Crystal	Symmetry	Theory	Result
monoclinic C2H4AgN3S2	P2_1/c	r2SCAN + spin-orbit coupling	valence spin splitting 0.00 meV; valence spin splitting coefficient α 0.00 eV Å; conduction spin splitting 0.00 meV; conduction spin splitting coefficient α 0.00 eV Å
21H-SiC	P3m1	r2SCAN + spin-orbit coupling	valence spin splitting 0.00 meV; conduction spin splitting 0.00 meV
monoclinic Bi2ScGaO6	P2_1/c	r2SCAN + spin-orbit coupling	valence spin splitting 0.00 meV; valence spin splitting coefficient α 0.00 eV Å; conduction spin splitting 0.00 meV; conduction spin splitting coefficient α 0.00 eV Å
orthorhombic RbPtPaSe3	Cmcm	r2SCAN + spin-orbit coupling	valence spin splitting 0.00 meV; valence spin splitting coefficient α 0.00 eV Å; conduction spin splitting 0.00 meV; conduction spin splitting coefficient α 0.00 eV Å
C22H13ClN2	P-1	r2SCAN + spin-orbit coupling	valence spin splitting 0.00 meV; valence spin splitting coefficient α 0.00 eV Å; conduction spin splitting 0.00 meV; conduction spin splitting coefficient α 0.00 eV Å
monoclinic C4H3N5	P2_1/c	r2SCAN + spin-orbit coupling	valence spin splitting 0.00 meV; valence spin splitting coefficient α 0.00 eV Å; conduction spin splitting 0.00 meV; conduction spin splitting coefficient α 0.00 eV Å
La2Hf2O5Te2	I4/mmm	r2SCAN + spin-orbit coupling	valence spin splitting 0.00 meV; valence spin splitting coefficient α 0.00 eV Å; conduction spin splitting 0.00 meV; conduction spin splitting coefficient α 0.00 eV Å
rhombohedral Pb4Y3BiO14	R-3m	r2SCAN + spin-orbit coupling	valence spin splitting 0.00 meV; valence spin splitting coefficient α 0.00 eV Å; conduction spin splitting 0.00 meV; conduction spin splitting coefficient α 0.00 eV Å